Q: What does GGA-PBEsol give for Hg3ZnSe2Te2 (space group Cm)?
A: The calculated band-gap energy is 0.00 eV.

Task: estimate the HSE06@PBE result for α-germanium monoselenide.
Answer: calculated band-gap energy 1.11 eV
As measured, it has a band gap of 1.16 eV (orthorhombic).